Calculated properties

1. monoclinic TaLiS₃ in C2/m, #12: r²SCAN + SOC electronic band gap at the r2SCAN+SOC level 1.27 eV
2. monoclinic Zn₂BaF₆ in C2/m, #12: r²SCAN + SOC electronic band gap at the r2SCAN+SOC level 5.20 eV
3. thenardite (Na2SO4) in Fddd: r²SCAN + SOC electronic band gap at the r2SCAN+SOC level 5.94 eV
4. monoclinic RbPN₂ in C2/c, #15: r²SCAN + SOC electronic band gap at the r2SCAN+SOC level 3.88 eV
5. monoclinic Sn₂In₂Se₅ in C2/m, #12: r²SCAN + SOC electronic band gap at the r2SCAN+SOC level 0.28 eV
6. triclinic C₂₆H₂₄N₂NiO₂S₄ in P-1, #2: r²SCAN + SOC electronic band gap at the r2SCAN+SOC level 1.80 eV
7. orthorhombic bismuth tungstate (Bi₂WO₆) in Pca2₁, #29: r²SCAN + SOC electronic band gap at the r2SCAN+SOC level 2.50 eV
8. monoclinic ScYLi₂S₄ in P2/m, #10: r²SCAN + SOC electronic band gap at the r2SCAN+SOC level 2.05 eV
9. C13H10FNO in P21: r²SCAN + SOC electronic band gap at the r2SCAN+SOC level 2.89 eV
10. monoclinic Hg₃AgF₇ in C2/m, #12: r²SCAN + SOC electronic band gap at the r2SCAN+SOC level 0.20 eV
11. monoclinic ZnSbF₅ in P2₁/c, #14: r²SCAN + SOC electronic band gap at the r2SCAN+SOC level 4.26 eV
12. monoclinic RhCoTi₂Sb₂ in Pm, #6: r²SCAN + SOC electronic band gap at the r2SCAN+SOC level 0.82 eV
13. ZnInGaSe2S2 in P1: r²SCAN + SOC electronic band gap at the r2SCAN+SOC level 1.97 eV
14. triclinic KC₄O₃SF₉ in P-1, #2: r²SCAN + SOC electronic band gap at the r2SCAN+SOC level 6.32 eV
15. monoclinic UPb₂CaO₆ in P2₁/c, #14: r²SCAN + SOC electronic band gap at the r2SCAN+SOC level 1.69 eV
16. Pb4CdTe5 in I4/mmm: r²SCAN + SOC electronic band gap at the r2SCAN+SOC level 0.28 eV